Computed values

Crystal, Symmetry, System, Method, Hole effective mass m_h* harmonically averaged over directions [mₑ], E(ε) − E(0) [meV atom⁻¹], Mean biaxial stress (tension positive) [GPa]
GaAl3BP5, R3m, -0.5% biaxial strain in the (10-10) plane, PBEsol, 0.307, 0.584, -0.978